DFT results

PBEsol on HSE06 geometries predicts that the Zn–Al complex (Zn_In–Al_In) in bixbyite In2O3 (charge 0, spin 1/2, on the In site with 6 O at a mean 2.18 Å and the In site with 6 O at a mean 2.19 Å, about C1 symmetry, nucleus: In with 6 O at 2.13 to 2.35 Å, 2.35 Å from the atom with the most spin) (remark: a lower, rearranged state exists; the isotropic part lacks core polarization) has a ¹¹⁵In isotropic hyperfine constant of -45.6 MHz and a ¹¹⁵In dipolar hyperfine coupling T (A∥ = A_iso + 2T) of -1.92 MHz.